Computed values

S adsorbed on free-standing monolayer 1T-SnS2
functional: HSE
remark: not checked against measurements
binding energy of the free neutral atom to the sheet (positive if bound): 1.90 eV

O adatom on freestanding monolayer 2H-WSe2 under 2% biaxial tensile strain
functional: HSE
remark: the same atoms are lower as another defect; not checked against measurements
binding energy of the free neutral atom to the sheet (positive if bound): 2.10 eV

substrate-free 1L 2H-MoS2 with one Mo adatom
functional: r²SCAN+rVV10
remark: the same atoms are lower as another defect; not checked against measurements
binding energy of the free neutral atom to the sheet (positive if bound): 1.19 eV

substrate-free 1L 2H-MoSe2 with one Au adatom
functional: HSE
remark: not checked against measurements
binding energy of the free neutral atom to the sheet (positive if bound): 0.48 eV

substrate-free 1L 2H-MoTe2 with one Cu adatom
functional: HSE
remark: the same atoms are lower as another defect; not checked against measurements
binding energy of the free neutral atom to the sheet (positive if bound): 1.05 eV

an adatom of Fe on free-standing monolayer phosphorene
functional: rev-vdW-DF2
remark: the same atoms are lower as another defect; not checked against measurements
binding energy of the free neutral atom to the sheet (positive if bound): 3.21 eV

an adatom of Mo on free-standing monolayer 2H-WS2
functional: rev-vdW-DF2
remark: the same atoms are lower as another defect; not checked against measurements
binding energy of the free neutral atom to the sheet (positive if bound): 1.02 eV

C adsorbed on free-standing monolayer 1T-PtSe2
functional: HSE
remark: depends on the cell's size; the same atoms are lower as another defect; not checked against measurements
binding energy of the free neutral atom to the sheet (positive if bound): 3.21 eV

intralayer interstitial Hf in free-standing monolayer HfS2 (1T phase)
functional: HSE
remark: depends on the cell's size; the same atoms are lower as another defect; not checked against measurements
binding energy of the free neutral atom to the sheet (positive if bound): 3.97 eV

isolated Ru adatom on an unsupported hBN monolayer
functional: HSE
remark: not checked against measurements
binding energy of the free neutral atom to the sheet (positive if bound): 0.38 eV